Calculated properties

TiO5Se (Pnma) by r²SCAN with independent particles and HSE06's gap → electronic permittivity by independent particles 3.59, Abbe number 19.5, spread of the onset of absorption between polarisations 0.53 eV, absorption coefficient at 589 nm 0.00 per μm
Co5Mg2SiB2 (P4/mbm) by PBEsol, at 300 K with vibrations → volume at 300 K with vibrations by PBEsol 10.25 Å³ per atom
CuAcSi3 (I4mm) by PBEsol → density 6.83 g/cm³, states at Fermi level 0.39 per eV per atom
Ruddlesden–Popper TiNdNaO4 (P4/nmm) by r2SCAN → electronic permittivity 4.18, lowest optical vibration 65 cm⁻¹, highest vibration at Γ, with the longitudinal shift 913 cm⁻¹, frequency of Na in step with its own copies 158 cm⁻¹
sodium orthoniobate (Na3NbO4) (R3m) by r²SCAN, of the electrons alone, at long wavelengths → refractive index 1.738, birefringence 0.008
InLuS2 (R-3m) by r2SCAN → hole mass in the heaviest direction 0.66 mₑ, holes' distance to the next band at their edge 1.43 eV, electrons' least distance to the next band, among the states near their edge 0.55 eV, holes' least distance to the next band, among the states near their edge 1.34 eV
strontium phosphide (Sr3P2) (P-3m1) by r2SCAN → volume 32 Å³/atom
LiMnP (R-3m) by r²SCAN, averaged at 300 K → mean hole mass 1.54 mₑ